DFT results

Formula; Space group; System; Functional; Remark; Result
Sr2VO4; Pna21; (100) surface, ending in O over SrO and, on the other side, ending in O over Sr, SrO, SrO, VO, O, O, VO, SrO, SrO, Sr, O, SrO2, V, O, O, V and SrO; r²SCAN+U; The ionisation energy lies outside the usual range, so it may be wrong; "mean surface excess energy per unit area 0.90 J m⁻²; occupied surface-state level above the bulk VBM 0.36 eV; depth of empty surface states below the conduction band minimum 0.22 eV; half the trace of the mean surface stress tensor (tensile positive) 0.2 N/m"
orthorhombic InNb4Ti(001) slab; Cmmm; terminated by TiNb2 over Nb2In and, on the other side, terminated by Nb2In over TiNb2; DFT-r2SCAN; -; "mean surface excess energy per unit area 2.18 J m⁻²; half the trace of the mean surface stress tensor (tensile positive) 1.7 N/m"
orthorhombic ordered Hg0.25Zn0.75Te(100) slab; Pmn21; terminated by HgZnTe2 over Te and, on the other side, terminated by Te over 2 Zn; r²SCAN+rVV10; -; "mean surface excess energy per unit area 0.34 J m⁻²; half the trace of the mean surface stress tensor (tensile positive) 0.3 N/m"
InTaSe2; P-6m2; (10-10) surface, ending in InSe2 over Ta and, on the other side, ending in Ta over InSe2; DFT-r2SCAN; -; "mean surface excess energy per unit area 0.71 J m⁻²; half the trace of the mean surface stress tensor (tensile positive) 1.0 N/m"
tetragonal Rh3Hf2Ca(100) slab; P4/mmm; terminated by 3 Rh over CaHf2 and, on the other side, terminated by CaHf2 over 3 Rh; DFT-r2SCAN; -; "mean surface excess energy per unit area 2.14 J m⁻²; half the trace of the mean surface stress tensor (tensile positive) -0.5 N/m"
Ti6NbZn5; Cmmm; (021) surface, ending in half a plane of Ti over Zn, Ti and Zn; DFT-r2SCAN; -; "mean surface excess energy per unit area 2.00 J m⁻²; half the trace of the mean surface stress tensor (tensile positive) 0.7 N/m"
cubic SrZrO3; Pm-3m; (210) surface, ending in ZrO2 over SrO and, on the other side, ending in SrO over ZrO2; DFT-r2SCAN; -; "mean surface excess energy per unit area 1.30 J m⁻²; occupied surface-state level above the bulk VBM 0.28 eV; depth of empty surface states below the conduction band minimum 0.72 eV; half the trace of the mean surface stress tensor (tensile positive) 2.0 N/m"
HfZr2NiRh2Al3; Amm2; (011) surface, ending in Al over ZrNiAl, Al, Rh and Hf and, on the other side, ending in Rh over Zr; DFT-r2SCAN; -; "mean surface excess energy per unit area 2.07 J m⁻²; half the trace of the mean surface stress tensor (tensile positive) 0.7 N/m"
tetragonal GaPd3Ca2Si4(001) slab; P-4m2; terminated by half a plane of Ca over Pd and, on the other side, terminated by half a plane of Ca over Si; DFT-r2SCAN; -; "mean surface excess energy per unit area 1.36 J m⁻²; half the trace of the mean surface stress tensor (tensile positive) 0.3 N/m"
orthorhombic Bi3Ba6O(221) slab; Cmc21; terminated by Ba over Ba and 2 Ba and, on the other side, terminated by Ba over 2 Ba; r²SCAN+rVV10; -; "mean surface excess energy per unit area 0.43 J m⁻²; half the trace of the mean surface stress tensor (tensile positive) 0.5 N/m"
Cu2HgSnTe2Se2; C2; (110) surface, ending in Hg over Te and, on the other side, ending in Se over Cu, Se and Sn; r²SCAN+rVV10; -; "mean surface excess energy per unit area 0.57 J m⁻²; half the trace of the mean surface stress tensor (tensile positive) 0.7 N/m"
hexagonal Fe3Mn(10-11) slab; P63/mmc; terminated by half a plane of Fe over 2 Fe and, on the other side, terminated by half a plane of Fe over MnFe; DFT-r2SCAN; -; "mean surface excess energy per unit area 2.23 J m⁻²; half the trace of the mean surface stress tensor (tensile positive) 0.7 N/m"
CsCl-type LaAg; Pm-3m; (111) surface, ending in La over Ag and, on the other side, ending in Ag over La; DFT-r2SCAN; -; "mean surface excess energy per unit area 0.93 J m⁻²; half the trace of the mean surface stress tensor (tensile positive) 0.9 N/m"
orthorhombic Fe3Sr2O3Se2(110) slab; Pbam; terminated by Fe over O and, on the other side, terminated by SrSe over O; DFT-r2SCAN; -; "mean surface excess energy per unit area 0.85 J m⁻²; half the trace of the mean surface stress tensor (tensile positive) 1.5 N/m"
Fe2NiPdN; P4/mmm; (100) surface, ending in FePd over FeNiN and, on the other side, ending in FeNiN over FePd; DFT-r2SCAN; -; "mean surface excess energy per unit area 1.76 J m⁻²; half the trace of the mean surface stress tensor (tensile positive) 3.0 N/m"
monoclinic Al2InP3(101) slab; Cc; terminated by P over InAl2P; DFT-r2SCAN; -; "mean surface excess energy per unit area 0.92 J m⁻²; depth of empty surface states below the conduction band minimum 0.37 eV; half the trace of the mean surface stress tensor (tensile positive) 0.5 N/m"